Simulation summary

Task: estimate the ωB97M-V//r2SCAN+rVV10 result for amorphous Si3N4 with 4.3 NH2 and 4.3 NH per nm², with adsorbed CO (undissociated, 0.86 molecules/nm²) (remark: not checked against measurements; one small patch, and a learned potential made the glass; the surface is metastable, as it has a lower form; at best metastable, as a reacted form is lower in r2SCAN+rVV10).
Answer: adsorption energy (negative if bound) -0.25 eV

Q: What does RPBE//rev-vdW-DF2 give for the SiHF/TiSi2(021) adsorption system (C49 phase, Si outermost layer, axes ordered a < c < b) (remark: the same calculation in rev-vdW-DF2 missed its lab check)?
A: The reaction energy to form it from the gases HF, SiH4 and H2 is -1.26 eV.

Q: What does r2SCAN ΔSCF on r2SCAN+rVV10 geometries give for a surface Ir atom (bonded to 9 Ir, and to B of the adsorbate; 0.1 Å above the adsorbate-free surface's top heavy atom) beside intact adsorbed BCl3 on bare Ir(111) surface (adsorbed at an areal density of 0.98/nm²) (remark: its lab check passed, but had no case like this; at best metastable, as a reacted form is lower)?
A: The Fermi-referenced Ir 4f7/2 XPS binding energy calibrated to a single measured peak is 60.37 eV, the Ir 4f7/2 chemical shift referenced to the substrate's own Ir 4f7/2 line is -0.44 eV, the Ir 4f7/2 initial-state shift vs. the substrate line is -0.61 eV and the final-state (screening) contribution to the Ir 4f7/2 binding energy shift from the substrate line is 0.17 eV.

Task: estimate the HSE06-D3(BJ)//r2SCAN+rVV10 result for the reaction BH2* → BH* + H* (decomposition of an adsorbed fragment; the group's H moves to a surface Si atom that is three or more bonds from its site, and its B atom bonds to a surface Si atom that is two bonds from its site) at the two atoms of one dimer (Si-BH2 and Si-H) on otherwise clean Si(001)-2×1, strained by −3.0% in its plane (2.22 nm² cell) (remark: not checked against measurements; a state with two lone dangling bonds may have a lower, spin-polarized form; the surface rearranged as it relaxed).
Answer: energy of reaction -0.32 eV

Task: estimate the ωB97X-D3(BJ) result for the gas-phase addition WOCl4 + BCl3 → W(BCl2O)Cl5.
Answer: Δ_rS(298 K, 1 bar) -154.8 J/(mol K) and ΔZPE_rxn 3.9 kJ/mol

Q: What does LAK on r2SCAN geometries give for an H atom (neighbours In at 1.70 Å (which has 5 O), Ga at 1.88 Å (4 O); nearest O at 2.11 and 2.61 Å) at interstitial H (charge -1; as H on metal; nearest metals In at 1.7 Å, Ga at 1.9 Å, Zn at 2.9 Å, Ga at 3.0 Å and Ga at 3.2 Å) in amorphous In-Ga-Zn-O (In:Ga:Zn = 3:1:2) (remark: such values missed their lab check, which had only other elements; a learned potential made the glass; usually not the lowest form at this charge)?
A: The ²H quadrupolar coupling constant (C_Q) is 0.079 MHz and the electric-field-gradient (EFG) asymmetry η is 0.16.

Q: What does rev-vdW-DF2 give for the reaction Al(Cp)* → Al* + (Cp)* on Al/Co-terminated CoAl(110) (remark: this method missed its lab check)?
A: The forward barrier E_a,fwd, referenced to the adsorbed reactant is 0.97 eV and the TS energy vs. gas-phase reactant is -2.03 eV.

Q: What does r2SCAN on HSE06 geometries give for a vacancy of Zr in HfZrO4 (Pc) (polar orthorhombic phase, Hf and Zr in alternate (001) planes, charge -1, spin 1/2, about C1 symmetry, nucleus: Zr with 7 O at 2.09 to 2.32 Å, 2.98 Å from the atom with the most spin) (remark: the state is in doubt)?
A: The quadrupole interaction constant eQV_zz/h for zirconium-91 is -35.6 MHz and the local spin population from Voronoi analysis is 0.007 electrons.

Task: estimate the ωB97M-V/SMD//B3LYP-D4 result for the wet-etch reaction in which aqueous H2F3⁻ breaks the Si-Si bond of silicon modeled as a Si(SiH3)F2-SiH3 cluster (3 added explicit waters, c(etchant) = 1 mol/L, along the associative path) (remark: this method missed its lab check).
Answer: reactant complex (RC) electronic energy relative to infinitely separated reactants -45.5 kJ/mol, electronic energy of the first intermediate (adduct) relative to the separated reactants -65.8 kJ/mol, E_el(INT2, bond cleaved, new group on the center) − E_el(separated reactants) -7.9 kJ/mol, electronic energy of the third transition state relative to the separated reactants (Si-F forms and 3 H transfers) 6.5 kJ/mol and E_elec(PC) rel. to isolated reactants -200.5 kJ/mol

Task: estimate the harmonic transition-state theory on rev-vdW-DF2 result for *HCOOH + *Br → *HCOO + *HBr on Mo(110) (remark: this method missed its lab check on barriers).
Answer: log10 of the forward rate constant in s⁻¹ at 200 °C, per site at unit coverages -1.1, log10 of the forward rate constant in s⁻¹ at 300 °C, per site at unit coverages 1.4, log10 of the forward rate constant in s⁻¹ at 400 °C, per site at unit coverages 3.1 and log10 of the reverse rate constant in s⁻¹ at 300 °C, per site at unit coverages 12.1

Q: What does r2SCAN on r2SCAN+rVV10 geometries give for an O atom (bonded to C; O-C 1.14 Å) of intact adsorbed CoCp(CO)2 on (111)-oriented CoSi2 with a bare surface ending in the atomic planes Si, Co, Si (adsorbed at an areal density of 0.91/nm²) (remark: partly dissociated, with a bond stretched by over 18%)?
A: The net Bader charge of the oxygen atom in the ground state is -1.15 e, the Q_Bader of O (final state, incl. core-hole charge) is -0.73 e and the adsorbate Bader electron gain in the core-hole state (overstates charge transfer) is 0.80.

Task: estimate the transition-state theory on optB88-vdW//r2SCAN+rVV10 result for Mo(CO)6 adsorbed on a full inhibitor layer of butylamine (bound by BuNH2 → C4H10N* + ½ H2; 6.1 per nm²), less one molecule per cell, on bare W(110) (1.48 nm² cell) (remark: not checked against measurements; it binds more strongly between the inhibitors; rates may be too high at low temperature; with estimated vibrations).
Answer: 150 °C rate constant for desorption as the intact molecule, as log10(k/s⁻¹) 10.8, 250 °C rate constant for desorption as the intact molecule, as log10(k/s⁻¹) 11.9 and 350 °C rate constant for desorption as the intact molecule, as log10(k/s⁻¹) 12.6

Q: What does LC-ωPBE-D3(BJ)/SMD//B3LYP-D4 give for the aqueous cleavage of the Ge-Si bond of GeH2(SiH3)-SiH3 (a cluster model of SiGe) by HO2⁻ (keeping its O-O bond) (3 further explicit waters, etchant at 1 mol/L, direct path with no adduct) (remark: this method missed its lab check; rough, as its top isn't a saddle; ωB97M-V's barriers for Ge and SiGe are far above those from measured etch rates)?
A: The Gibbs energy of activation at 25 °C taken as the largest increase from the reactants or any preceding minimum is 135.6 kJ/mol and the log10 of the Eyring rate constant per bond (s⁻¹) at 25 °C and 1 M etchant is -11.0.

Task: estimate the r²SCAN result for an O atom (bonded to 2 In and 1 Ga; 2.78 Å from the defect) at interstitial H (charge -1; as H on metal; nearest metals In at 1.9 Å, In at 2.0 Å, In at 3.6 Å, In at 3.7 Å and In at 3.7 Å) in amorphous InGaZnO4 of low density (5.53 g/cm³) (remark: such values missed their lab check; a learned potential made the glass; usually not the lowest form at this charge).
Answer: ¹⁷O NMR quadrupolar coupling parameter C_Q 5.49 MHz and electric-field-gradient (EFG) asymmetry η 0.35

Q: What does LAK on r2SCAN geometries give for an H atom (of a hydroxyl; nearest O at 1.046 and 1.43 Å; its O has Ga at 1.86 Å (which has 4 O), Ga at 1.87 Å (4 O)) at interstitial H (charge -1; as a hydroxyl; nearest metals Ga at 2.4 Å, Ga at 2.4 Å, In at 2.6 Å, In at 2.6 Å and Ga at 3.0 Å) in amorphous In-Ga-Zn-O (In:Ga:Zn = 1:3:2) (remark: such values missed their lab check, which had only other elements; a learned potential made the glass; it may ionize in a larger cell; metals trap two of the electrons, and in HSE06 such forms are almost never as stable as charge +1)?
A: The ²H quadrupolar coupling constant (C_Q) is 0.099 MHz and the electric-field-gradient (EFG) asymmetry η is 0.13.

Q: What does HSE give for a Ba atom occupying a C lattice site in 3C-SiC (F-43m)?
A: The minimum Ba–Si interatomic distance in charge state +1 is 2.76 angstrom and the off-center displacement of Ba (charge state +1) is 0.03 angstrom.

Task: estimate the DD-r2SCAN + one-dimensional multiphonon theory with HSE06 coupling result for an O atom occupying a N lattice site in BN (F-43m) (N↑ − N↓ equivalent to 0 μB at q = +1 and 1 μB at q = 0) (remark: one charge is never the lowest (negative U); from an extrapolated curve; near or past the s-wave limit, so it only shows fast capture; such values missed their lab check badly, and real capture can be far faster).
Answer: electron capture cross section by direct multiphonon emission at room temperature for the defect in charge state +1 2.2e-12 cm²

Q: What does ωB97M-V/SMD//B3LYP-D4 give for the intermediate in the aqueous oxidation of the Si-Si bond of SiH2(OH)-SiH2F (a cluster model of silicon) by H2O2 (3 further explicit waters, etchant at 1 mol/L, multistep oxidation; at this point: with the bond whole)?
A: The Si–Si(leaving group) Wiberg bond index is 0.92, the q_IAO(central Si) is 0.76 e and the partial charge on the leaving silicon from intrinsic atomic orbital analysis is 0.88 e.

Q: What does ωB97M-V//ωB97X-D3(BJ) give for Ti(CH3)Cl3 + AlH3 → TiHCl3 + AlH2(CH3) (gas-phase ligand exchange) (remark: not checked against measurements)?
A: The ΔH_r(T = 298 K) is 13.2 kJ/mol, the free enthalpy of reaction Δ_rG at 100 °C and 1 bar is 4.0 kJ/mol, the free enthalpy of reaction Δ_rG at 200 °C and 1 bar is 1.9 kJ/mol, the free enthalpy of reaction Δ_rG at 300 °C and 1 bar is 0.0 kJ/mol and the free enthalpy of reaction Δ_rG at 400 °C and 1 bar is -1.9 kJ/mol.

Q: What does r2SCAN on r2SCAN+rVV10 geometries give for one CO2 molecule in densified non-crystalline SiO2 (bottleneck of one cell, ring = 8 Si + 8 O, d(bottleneck center–nearest atom) = 2.11 Å in the unperturbed host, guest–host d_min = 2.43 Å for C···O) (remark: not checked against measurements; the glass is a bond-switching model; a lower path may be missing)?
A: The E_TS − E_gas for permeation (TS: highest point of the easiest path through the glass, gas: free-gas reference state) is 2.68 eV and the bottleneck energy of the easiest diffusion path through the glass, relative to the most stable site is 2.51 eV.

Task: estimate the TASK on r2SCAN geometries result for F-43m InP containing 7.3×10²⁰ cm⁻³ of Cd_In defects (3.7% of In sites) (regular array of uncharged dopant atoms, r2SCAN+rVV10-optimized cell of the undoped host, spin-orbit effects omitted) (remark: the same calculation in HSE06 missed its lab check).
Answer: computed ΔE_g on doping (host-like band edges) -0.044 eV

Task: estimate the ωB97M-V//ωB97X-D3(BJ) result for the gas-phase dissociation MoO2(OH)2 → MoO2(OH) + OH (remark: not checked against measurements).
Answer: bond dissociation energy (BDE) at 0 K 4.53 eV

Task: estimate the r2SCAN-D4//ωB97X-D3(BJ) result for the gas-phase dissociative ionization e⁻ + Fe(C4H6)(CO) → Fe(CO)⁺ + 1,3-C4H6 + 2 e⁻ (ligand: butadiene) (remark: not checked against measurements).
Answer: reaction threshold energy from thermochemistry at 0 K 9.68 eV

Q: What does ωB97X-D3(BJ) give for gaseous HfCp(OMe)2⁻ (singlet, anion of: (cyclopentadienyl)dimethoxohafnium) (remark: more diffuse functions might bind the anion more; the ion is at best metastable)?
A: The ZPE correction is 4.478 eV.